First-principles data

Crystal & Symmetry & System & Method & Remark & Result \\
\hline
zinc-blende boron phosphide & - & Na$_{\mathrm{i}}$, charge state +1, free-carrier scattering neglected, defect concentration 1 × 10²⁰ cm⁻³ & r2SCAN + T-matrix and Boltzmann transport & this method missed its lab check on dopants that give free carriers & ⟨τ$_{ph}$-def⁻¹⟩ at 1.5 THz (IFC perturbation only) 0.033 ns⁻¹; ⟨τ$_{ph}$-def⁻¹⟩ at 2 THz (IFC perturbation only) 0.11 ns⁻¹; ⟨τ$_{ph}$-def⁻¹⟩ at 3 THz (IFC perturbation only) 0.55 ns⁻¹; ⟨τ$_{ph}$-def⁻¹⟩ at 4 THz (IFC perturbation only) 1.8 ns⁻¹; ⟨τ$_{ph}$-def⁻¹⟩ at 6 THz (IFC perturbation only) 12 ns⁻¹; ⟨τ$_{ph}$-def⁻¹⟩ at 8 THz (IFC perturbation only) 65 ns⁻¹ \\
rhombohedral indium gallium zinc oxide & #160 & Mg$_{\mathrm{Zn}}$, modeled as ordered, uncharged defects at 1E20/cm³ & HSE06 (partly with r2SCAN force constants) + T-matrix and Boltzmann transport & the same calculation in r2SCAN missed its lab check; the real, disordered material conducts heat much less well & ⟨τ$_{ph}$-def⁻¹⟩ at 0.5 THz (IFC perturbation only) 0.00028 ns⁻¹; ⟨τ$_{ph}$-def⁻¹⟩ at 1 THz (IFC perturbation only) 0.0043 ns⁻¹; ⟨τ$_{ph}$-def⁻¹⟩ at 1.5 THz (IFC perturbation only) 0.028 ns⁻¹; ⟨τ$_{ph}$-def⁻¹⟩ at 2 THz (IFC perturbation only) 0.11 ns⁻¹; ⟨τ$_{ph}$-def⁻¹⟩ at 3 THz (IFC perturbation only) 2.8 ns⁻¹; ⟨τ$_{ph}$-def⁻¹⟩ at 4 THz (IFC perturbation only) 4.5 ns⁻¹ \\
MgO & Fm-3m & H on O's site, charge +1, no free-carrier scattering, 1e20 defects/cm³ & r2SCAN + T-matrix and Boltzmann transport & this method missed its lab check on dopants that give free carriers; the defect's scattering is probably a little low & ⟨τ$_{ph}$-def⁻¹⟩ at 2 THz (IFC perturbation only) 0.33 ns⁻¹; ⟨τ$_{ph}$-def⁻¹⟩ at 3 THz (IFC perturbation only) 1.6 ns⁻¹; ⟨τ$_{ph}$-def⁻¹⟩ at 4 THz (IFC perturbation only) 4.4 ns⁻¹; ⟨τ$_{ph}$-def⁻¹⟩ at 6 THz (IFC perturbation only) 50 ns⁻¹; ⟨τ$_{ph}$-def⁻¹⟩ at 8 THz (IFC perturbation only) 47 ns⁻¹; ⟨τ$_{ph}$-def⁻¹⟩ at 12 THz (IFC perturbation only) 97 ns⁻¹ \\
beta-silicon carbide & - & Cd$_{\mathrm{Si}}$, charge state -2, free-carrier scattering neglected, defect concentration 1 × 10²⁰ cm⁻³ & r2SCAN + T-matrix and Boltzmann transport & this method missed its lab check on dopants that give free carriers; the defect's scattering is probably a little low & ⟨τ$_{ph}$-def⁻¹⟩ at 2 THz (IFC perturbation only) 0.057 ns⁻¹; ⟨τ$_{ph}$-def⁻¹⟩ at 3 THz (IFC perturbation only) 0.30 ns⁻¹; ⟨τ$_{ph}$-def⁻¹⟩ at 4 THz (IFC perturbation only) 1.3 ns⁻¹; ⟨τ$_{ph}$-def⁻¹⟩ at 6 THz (IFC perturbation only) 24 ns⁻¹; ⟨τ$_{ph}$-def⁻¹⟩ at 8 THz (IFC perturbation only) 140 ns⁻¹; ⟨τ$_{ph}$-def⁻¹⟩ at 12 THz (IFC perturbation only) 73 ns⁻¹ \\